{"formula": "aqueous [RuO2(H2PO4)(OH)(H2O)]", "case": "trigonal bipyramidal, singlet, ligand bound by 1 phosphoryl O, protonated at phosphoryl O ×2; ligand, in any protonation state: phosphate", "xc": "ωB97M-V/SMD//B3LYP-D4 with no outer waters", "remark": "a closed shell was kept, though an open one is lower", "highest occupied MO energy [eV]": -10.312, "ε_LUMO (orbital may be diffuse) [eV]": -2.203, "continuum solvation energy [kJ/mol]": -125.2, "molecular electric dipole moment [D]": 5.51}
{"formula": "aqueous [Au(CH3N5)(OH)2(H2O)]⁺", "case": "square planar, singlet, ligand bound by 1 ring N, protonated at ring N; ligand, in any protonation state: 5-aminotetrazolate", "xc": "ωB97M-V/SMD//B3LYP-D4 with no outer waters", "highest occupied MO energy [eV]": -9.928, "ε_LUMO (orbital may be diffuse) [eV]": -1.060, "continuum solvation energy [kJ/mol]": -308.2, "dipole moment about the center of mass [D]": 8.72}
{"formula": "water-solvated [TiCl₂(OH)(H₂O)₃] complex", "case": "octahedral, doublet", "xc": "ωB97M-V/SMD//B3LYP-D4 with no outer waters", "highest occupied MO energy [eV]": -8.154, "ε_LUMO (orbital may be diffuse) [eV]": 0.504, "continuum solvation energy [kJ/mol]": -139.2, "molecular electric dipole moment [D]": 8.20}
{"formula": "aqueous [FeI(H2O)5]⁺", "case": "octahedral, quintet", "xc": "ωB97M-V/SMD//B3LYP-D4 with no outer waters", "highest occupied MO energy [eV]": -8.401, "ε_LUMO (orbital may be diffuse) [eV]": 0.402, "continuum solvation energy [kJ/mol]": -367.5, "dipole moment about the center of mass [D]": 18.01}
{"formula": "aqueous [In(C2H3O2)3(H2O)3]", "case": "octahedral, singlet, ligand bound by 3 carboxyl O; ligand, in any protonation state: acetate", "xc": "ωB97M-V/SMD//B3LYP-D4 with no outer waters", "highest occupied MO energy [eV]": -10.474, "ε_LUMO (orbital may be diffuse) [eV]": 0.385, "continuum solvation energy [kJ/mol]": -109.9, "molecular electric dipole moment [D]": 4.30}
{"formula": "[Hg(C₃H₂O₄)₂(H₂O)]2− in water", "case": "distorted seesaw, singlet, ligand bound by 3 carboxyl O; ligand, in any protonation state: malonate", "xc": "ωB97M-V/SMD//B3LYP-D4 with no outer waters", "highest occupied MO energy [eV]": -9.653, "ε_LUMO (orbital may be diffuse) [eV]": 0.333, "continuum solvation energy [kJ/mol]": -704.1, "dipole moment about the center of mass [D]": 7.95}
{"formula": "[Zn(C₃H₄N₂)₂(OH)(H₂O)]⁺(aq)", "case": "distorted tetrahedral, singlet, ligand bound by 2 ring N, protonated at ring N ×2; ligand, in any protonation state: imidazole", "xc": "ωB97M-V/SMD//B3LYP-D4 with no outer waters", "highest occupied MO energy [eV]": -9.370, "ε_LUMO (orbital may be diffuse) [eV]": 0.575, "continuum solvation energy [kJ/mol]": -278.2, "dipole moment about the center of mass [D]": 8.67}
{"formula": "aqueous [Pt(C3H2O4)2]²⁻", "case": "square planar, singlet, ligand bound by 4 carboxyl O; ligand, in any protonation state: malonate", "xc": "ωB97M-V/SMD//B3LYP-D4 with no outer waters", "highest occupied MO energy [eV]": -9.043, "ε_LUMO (orbital may be diffuse) [eV]": 0.841, "continuum solvation energy [kJ/mol]": -696.1, "dipole moment about the center of mass [D]": 4.71}
{"formula": "water-solvated [Cd(H₂PO₄)₂(H₂O)₄] complex", "case": "octahedral, singlet, ligand bound by 2 phosphoryl O, protonated at phosphoryl O ×4; ligand, in any protonation state: phosphate", "xc": "ωB97M-V/SMD//B3LYP-D4 with no outer waters", "highest occupied MO energy [eV]": -10.538, "ε_LUMO (orbital may be diffuse) [eV]": 0.397, "continuum solvation energy [kJ/mol]": -228.9, "molecular electric dipole moment [D]": 17.60}
{"formula": "[Cr(NO₃)(OH)(H₂O)₄]⁺(aq)", "case": "octahedral, quartet, ligand bound by 1 O; ligand, in any protonation state: nitrate", "xc": "ωB97M-V/SMD//B3LYP-D4 with no outer waters", "remark": "a structure keeps a stray imaginary mode", "highest occupied MO energy [eV]": -10.286, "ε_LUMO (orbital may be diffuse) [eV]": 0.157, "continuum solvation energy [kJ/mol]": -415.1, "dipole moment about the center of mass [D]": 18.33}
{"formula": "[WOF₃(OH)(H₂O)]⁻ in aqueous solution", "case": "distorted octahedral, doublet", "xc": "ωB97M-V/SMD//B3LYP-D4 with no outer waters", "highest occupied MO energy [eV]": -7.330, "ε_LUMO (orbital may be diffuse) [eV]": 0.873, "continuum solvation energy [kJ/mol]": -289.1, "dipole moment about the center of mass [D]": 6.69}
{"formula": "[Fe(C₃H₂O₄)₂(H₂O)₂]2− in water", "case": "octahedral, quintet, ligand bound by 4 carboxyl O; ligand, in any protonation state: malonate", "xc": "ωB97M-V/SMD//B3LYP-D4 with no outer waters", "highest occupied MO energy [eV]": -7.791, "ε_LUMO (orbital may be diffuse) [eV]": 0.749, "continuum solvation energy [kJ/mol]": -835.0, "dipole moment about the center of mass [D]": 13.00}